We ran r2SCAN+rVV10 on Y5As4Te (space group C2/m) and found that its Re εr at 633 nm wavelength is 10 and its dielectric loss factor ε″ at 633 nm wavelength is 6.1.
We ran DFT-r2SCAN on In8AgY2 (space group P4/mmm) and found that its Re εr at 633 nm wavelength is -19 and its dielectric loss factor ε″ at 633 nm wavelength is 27.
When Rh2Mg9Ca (space group I41/amd) is calculated with DFT-r2SCAN, the Re εr at 633 nm wavelength is -12 and the dielectric loss factor ε″ at 633 nm wavelength is 15.
We ran DFT-r2SCAN on Fe2Ta2Y (space group I4/mmm) and found that its Re εr at 633 nm wavelength is 4.4 and its dielectric loss factor ε″ at 633 nm wavelength is 23.
When Ca3Zn8 (space group Immm) is calculated with DFT-r2SCAN, the Re εr at 633 nm wavelength is -16 and the dielectric loss factor ε″ at 633 nm wavelength is 9.3.
We ran DFT-r2SCAN on In3Pd4La (space group R-3m) and found that its Re εr at 633 nm wavelength is -9.1 and its dielectric loss factor ε″ at 633 nm wavelength is 7.6.
When ordered Ba0.5Ca0.5Pd4B (space group P6/mmm) is calculated with DFT-r2SCAN, the Re εr at 633 nm wavelength is 1.7 and the dielectric loss factor ε″ at 633 nm wavelength is 17.
We ran DFT-r2SCAN on Al3Ga7Ag (space group P3m1) and found that its Re εr at 633 nm wavelength is -38 and its dielectric loss factor ε″ at 633 nm wavelength is 33.
When SnAu2Sc2 (space group P4/mbm) is calculated with DFT-r2SCAN, the Re εr at 633 nm wavelength is 0.46 and the dielectric loss factor ε″ at 633 nm wavelength is 27.
When Y8CP3S4 (space group R-3m) is calculated with DFT-r2SCAN, the Re εr at 633 nm wavelength is 4.8 and the dielectric loss factor ε″ at 633 nm wavelength is 1.9.
We ran DFT-r2SCAN on Zn2AgHf (space group Cmcm) and found that its Re εr at 633 nm wavelength is -0.28 and its dielectric loss factor ε″ at 633 nm wavelength is 18.
We ran DFT-r2SCAN on NiPt2Ag (space group R-3m) and found that its Re εr at 633 nm wavelength is -11 and its dielectric loss factor ε″ at 633 nm wavelength is 16.